{"formula": "α-cristobalite SiO2(101) with 4.9 single silanols per nm²", "case": "etch step (*O)2(*S)SiF + HF(g) + NH3(g) → (*O)2SiF2 + *SH + NH3(g) (HF breaking the Si-S back bond, with NH3 as the proton's relay; S in place of one of the site's O neighbours), 1.63 nm² cell", "xc": "RPBE//r²SCAN+rVV10", "remark": "not checked against measurements; a proton is already shared or passed in the adsorbed state", "energy change on co-adsorbing the two unreacted molecules (negative means bound) [eV]": -0.92}